Formula, Space group, System, Functional, Result, measured
Mn3NZn, No. 221, -, GGA-PBE, net magnetization 0.76 μB/atom, -
FeSb2Sc3Y3, No. 38, -1% [010] uniaxial strain, r²SCAN, DOS near EF (about ±0.2 eV) 0.906 states/eV per atom; strain energy per atom 0.614 meV per atom; uniaxial stress σ (positive in tension) -0.822 GPa, -
θ-TaN, P-6m2, +3.6% uniaxial strain along [0001], GGA-PBE, calculated bandgap 0.00 eV, "unstrained TaN (ε, hexagonal B35): band gap = 0 eV (a metal, no gap)"
2H-gold, -, -, PBE+D3(BJ), lowest zone-center optical phonon frequency (negative if imaginary) 46.74 cm-1, -
scheelite-type hafnium silicate, No. 88, -, HSE06@PBE, calculated bandgap 6.94 eV, HfSiO4 (amorphous): band gap = 6.0 eV
AgNi, No. 187, -, MACE-MPA-0 (machine-learned potential), volume 14.6 A^3/atom, -
InS3Tl, No. 160, -, r²SCAN+rVV10, calculated minimum direct band gap 0.642 eV, -
PbSi5Ge5C, Cm, -, GGA-PBEsol, density 4.839 g cm⁻³; average nearest-neighbour interatomic distance 2.260 angstrom; a 12.77 angstrom; b 3.899 angstrom; cell parameter along the c axis 11.00 angstrom; angle between the a and c axes of the conventional cell 115.1 degrees, -